Computed values

compound, space group, case, method, remark, result
α-Al₂O₃, -, "Ga–N defect pair (Ga_Al–N_O), charge +2, spin 1/2, about C1 symmetry, nucleus: O with 4 Al at 1.84 to 2.01 Å, 2.41 Å from the atom with the most spin", DFT-HSE06, -, isotropic ¹⁷O hyperfine coupling a -14.4 MHz; axial ¹⁷O hyperfine coupling b (A∥ = a + 2b) -13.7 MHz; quadrupole coupling eQVzz/h of ¹⁷O 2.30 MHz; field-gradient asymmetry η 0.11; net spin on the atom (in its Voronoi cell) 0.075 electrons; net s spin on the atom (in its PAW sphere) 0.002 electrons
α-quartz GeO₂, "P3₁21, no. 152", "Mg substitutional on Ge (Mg_Ge), charge +2, spin 2, about C1 symmetry, nucleus: O with 1 Ge at 1.80 Å, with the most spin", r2SCAN on HSE06 geometries, "a lower, rearranged state exists; the ground state is unsure; in a test radical the isotropic part was over 25% off the all-electron value", isotropic ¹⁷O hyperfine coupling a -32.1 MHz; axial ¹⁷O hyperfine coupling b (A∥ = a + 2b) -31.7 MHz
monoclinic ZrO₂, "P2₁/c, no. 14", "Mg–H defect pair (Mg_Zr–Hᵢ), charge 0, spin 1/2, about C1 symmetry, nucleus: O with 1 H at 1.74 Å, 2 Zr at 2.07 to 2.12 Å and 1 Mg at 2.11 Å, 2.7 Å from the atom with the most spin", PBEsol on HSE06 geometries, this charge is never the stable one, isotropic ¹⁷O hyperfine coupling a -5.80 MHz; axial ¹⁷O hyperfine coupling b (A∥ = a + 2b) -7.55 MHz; quadrupole coupling eQVzz/h of ¹⁷O 0.99 MHz; net spin on the atom (in its Voronoi cell) 0.047 electrons
m-hafnium(IV) oxide, -, "technetium substituting for hafnium, charge -1, spin 1, about C1 symmetry, nucleus: O with 2 Hf at 2.03 to 2.10 Å and 1 Tc at 2.09 Å, 2.09 Å from the atom with the most spin", PBEsol on HSE06 geometries, -, isotropic ¹⁷O hyperfine coupling a 2.27 MHz; axial ¹⁷O hyperfine coupling b (A∥ = a + 2b) -2.86 MHz; quadrupole coupling eQVzz/h of ¹⁷O -2.90 MHz; net spin on the atom (in its Voronoi cell) 0.049 electrons
zincblende GaP, -, "Cd–O defect pair (Cd_Ga–O_P), charge -1, spin 1/2, about C3v symmetry, nucleus: O with 3 Ga at 2.05 Å and 1 Cd at 2.43 Å, part of the defect, 2.05 Å from the atom with the most spin", DFT-HSE06, this charge is never the stable one; probably depends on the cell's size, isotropic ¹⁷O hyperfine coupling a -414 MHz; axial ¹⁷O hyperfine coupling b (A∥ = a + 2b) -1.63 MHz; quadrupole coupling eQVzz/h of ¹⁷O 3.97 MHz; field-gradient asymmetry η 0.00; net spin on the atom (in its Voronoi cell) 0.085 electrons; net s spin on the atom (in its PAW sphere) 0.042 electrons